Formula	Space group	System	Theory	Result
LiGdOSe	P4/nmm	face: (0 0 1)	a learned potential, on slabs that it relaxed and DFT didn't	weighted surface energy ⟨γ⟩ from the Wulff construction (slabs optimised with an ML potential, not with DFT) 0.83 J m⁻²; fractional contribution of the dominant facet family to the Wulff surface area, using MLFF-relaxed rather than DFT-relaxed slabs 93 %; equilibrium morphology flatness from MLFF-optimised slabs without DFT re-optimisation 1.26; Wulff shape elongation (MLIP-relaxed slabs, no DFT relaxation) 1; sphericity of the equilibrium crystal shape from slabs relaxed with a machine-learning potential rather than DFT 0.86; relative area of the {001} form in the equilibrium morphology (slabs optimised with a machine-learning force field, not by DFT) 3 %
tetragonal SnPd6Ca	P4/mmm	-	a learned potential, on slabs that it relaxed and DFT didn't	weighted surface energy ⟨γ⟩ from the Wulff construction (slabs optimised with an ML potential, not with DFT) 1.58 J m⁻²; fractional contribution of the dominant facet family to the Wulff surface area, using MLFF-relaxed rather than DFT-relaxed slabs 57 %; equilibrium morphology flatness from MLFF-optimised slabs without DFT re-optimisation 1.02; Wulff shape elongation (MLIP-relaxed slabs, no DFT relaxation) 1; sphericity of the equilibrium crystal shape from slabs relaxed with a machine-learning potential rather than DFT 0.94
trigonal Y5I	P-3m1	face: (0 0 1)	a learned potential, on slabs that it relaxed and DFT didn't	weighted surface energy ⟨γ⟩ from the Wulff construction (slabs optimised with an ML potential, not with DFT) 0.71 J m⁻²; fractional contribution of the dominant facet family to the Wulff surface area, using MLFF-relaxed rather than DFT-relaxed slabs 45 %; equilibrium morphology flatness from MLFF-optimised slabs without DFT re-optimisation 2.03; Wulff shape elongation (MLIP-relaxed slabs, no DFT relaxation) 1; sphericity of the equilibrium crystal shape from slabs relaxed with a machine-learning potential rather than DFT 0.85; relative area of the {001} form in the equilibrium morphology (slabs optimised with a machine-learning force field, not by DFT) 45 %
K3Mg2F7	I4/mmm	-	a learned potential, on slabs that it relaxed and DFT didn't	weighted surface energy ⟨γ⟩ from the Wulff construction (slabs optimised with an ML potential, not with DFT) 0.41 J m⁻²; fractional contribution of the dominant facet family to the Wulff surface area, using MLFF-relaxed rather than DFT-relaxed slabs 53 %; equilibrium morphology flatness from MLFF-optimised slabs without DFT re-optimisation 2.09; Wulff shape elongation (MLIP-relaxed slabs, no DFT relaxation) 1; sphericity of the equilibrium crystal shape from slabs relaxed with a machine-learning potential rather than DFT 0.77
delta-Al3Ni2	-	face: (0 0 1)	a learned potential, on slabs that it relaxed and DFT didn't	weighted surface energy ⟨γ⟩ from the Wulff construction (slabs optimised with an ML potential, not with DFT) 2.05 J m⁻²; fractional contribution of the dominant facet family to the Wulff surface area, using MLFF-relaxed rather than DFT-relaxed slabs 31 %; equilibrium morphology flatness from MLFF-optimised slabs without DFT re-optimisation 1; Wulff shape elongation (MLIP-relaxed slabs, no DFT relaxation) 1.04; sphericity of the equilibrium crystal shape from slabs relaxed with a machine-learning potential rather than DFT 0.95; relative area of the {001} form in the equilibrium morphology (slabs optimised with a machine-learning force field, not by DFT) 12 %
tetragonal La2O2BrCl	P4mm	-	a learned potential, on slabs that it relaxed and DFT didn't	weighted surface energy ⟨γ⟩ from the Wulff construction (slabs optimised with an ML potential, not with DFT) 0.57 J m⁻²; fractional contribution of the dominant facet family to the Wulff surface area, using MLFF-relaxed rather than DFT-relaxed slabs 55 %; equilibrium morphology flatness from MLFF-optimised slabs without DFT re-optimisation 3.02; Wulff shape elongation (MLIP-relaxed slabs, no DFT relaxation) 1; sphericity of the equilibrium crystal shape from slabs relaxed with a machine-learning potential rather than DFT 0.76
orthorhombic TmBO3	Cmcm	-	a learned potential, on slabs that it relaxed and DFT didn't	weighted surface energy ⟨γ⟩ from the Wulff construction (slabs optimised with an ML potential, not with DFT) 1.09 J m⁻²; fractional contribution of the dominant facet family to the Wulff surface area, using MLFF-relaxed rather than DFT-relaxed slabs 43 %; equilibrium morphology flatness from MLFF-optimised slabs without DFT re-optimisation 1.02; Wulff shape elongation (MLIP-relaxed slabs, no DFT relaxation) 1.85; sphericity of the equilibrium crystal shape from slabs relaxed with a machine-learning potential rather than DFT 0.87
orthorhombic MgBaF4	Cmc21	-	a learned potential, on slabs that it relaxed and DFT didn't	weighted surface energy ⟨γ⟩ from the Wulff construction (slabs optimised with an ML potential, not with DFT) 0.64 J m⁻²; fractional contribution of the dominant facet family to the Wulff surface area, using MLFF-relaxed rather than DFT-relaxed slabs 37 %; equilibrium morphology flatness from MLFF-optimised slabs without DFT re-optimisation 1.43; Wulff shape elongation (MLIP-relaxed slabs, no DFT relaxation) 1.36; sphericity of the equilibrium crystal shape from slabs relaxed with a machine-learning potential rather than DFT 0.87